DFT results

Nb3 P1 [P42/n, no. 86] was studied in r2SCAN, where its elastic modulus c11 equals 277 GPa, its elastic modulus c12 equals 184 GPa, its elastic modulus c13 equals 158 GPa, its elastic modulus c33 equals 281 GPa, its elastic modulus c44 equals 87.3 GPa and its elastic modulus c66 equals 122 GPa.
Within r2SCAN, Ba7In3O2 [Cmmm] is found to have an elastic modulus c44 of 19.6 GPa, an elastic modulus c55 of 20.4 GPa and an elastic modulus c66 of 18.8 GPa.
Rb2Bi2(SeO3)3F2 [Cm] was studied in r2SCAN, where its elastic modulus c46 equals -0.3 GPa.
Within r2SCAN, Au6 In1 Y1 [C2/m, no. 12] is found to have an elastic modulus c11 of 169 GPa, an elastic modulus c12 of 106 GPa, an elastic modulus c13 of 95.8 GPa, an elastic modulus c22 of 122 GPa, an elastic modulus c23 of 107 GPa and an elastic modulus c33 of 154 GPa.
Within r2SCAN, B1 In1 Ni1 Rh2 [P4/mmm, no. 123] is found to have an elastic modulus c11 of 388 GPa, an elastic modulus c12 of 128 GPa, an elastic modulus c13 of 117 GPa, an elastic modulus c33 of 346 GPa, an elastic modulus c44 of 65.0 GPa and an elastic modulus c66 of 82.1 GPa.
Within r2SCAN+rVV10, La6Ge2AsSe3 [C2/m] is found to have an elastic modulus c44 of 67.3 GPa, an elastic modulus c55 of 33.2 GPa, an elastic modulus c66 of 29.9 GPa, an elastic modulus c15 of 18.5 GPa, an elastic modulus c25 of -8.6 GPa and an elastic modulus c35 of -6.0 GPa.
Ba2 Ge4 Rh5 [Fmmm, no. 69] was studied in r2SCAN, where its elastic modulus c44 equals 43.4 GPa, its elastic modulus c55 equals 73.0 GPa and its elastic modulus c66 equals 42.5 GPa.
Within r2SCAN, Ag1 Hf2 Mo1 [P4/mmm, no. 123] is found to have an elastic modulus c11 of 223 GPa, an elastic modulus c12 of 114 GPa, an elastic modulus c13 of 103 GPa, an elastic modulus c33 of 158 GPa, an elastic modulus c44 of 50.2 GPa and an elastic modulus c66 of 44.0 GPa.
Ba2 Ga1 Pd6 Si1 [C2/m, no. 12] was studied in r2SCAN, where its elastic modulus c44 equals 27.9 GPa, its elastic modulus c55 equals 20.5 GPa, its elastic modulus c66 equals 33.9 GPa, its elastic modulus c15 equals 0.2 GPa, its elastic modulus c25 equals -14.8 GPa and its elastic modulus c35 equals 2.5 GPa.
Hf5 P6 Sc1 [C2/m, no. 12] was studied in r2SCAN, where its elastic modulus c46 equals 45.3 GPa.
In1 Se1 [Pmmn, no. 59] was studied in r2SCAN+rVV10, where its elastic modulus c44 equals 25.7 GPa, its elastic modulus c55 equals 16.5 GPa and its elastic modulus c66 equals 16.3 GPa.
Within r2SCAN, YReB4 [Pbam] is found to have an elastic modulus c44 of 197 GPa, an elastic modulus c55 of 200 GPa and an elastic modulus c66 of 224 GPa.
BaEr2CuO5 [Pnma] was studied in r2SCAN, where its elastic modulus c44 equals 63.7 GPa, its elastic modulus c55 equals 98.2 GPa and its elastic modulus c66 equals 58.7 GPa.
Al1 Ca2 Ge1 P1 [P21/m, no. 11] was studied in r2SCAN, where its elastic modulus c46 equals 6.2 GPa.
Within r2SCAN+rVV10, Pt2 S6 V1 [P-1, no. 2] is found to have an elastic modulus c24 of -2.1 GPa, an elastic modulus c25 of -1.9 GPa, an elastic modulus c26 of -32.0 GPa, an elastic modulus c34 of -4.8 GPa, an elastic modulus c35 of -16.8 GPa and an elastic modulus c36 of -4.9 GPa.
Within r2SCAN, Au5 Rb1 [P6/mmm, no. 191] is found to have an elastic modulus c11 of 102 GPa, an elastic modulus c12 of 57.7 GPa, an elastic modulus c13 of 85.6 GPa, an elastic modulus c33 of 175 GPa and an elastic modulus c44 of 35.0 GPa.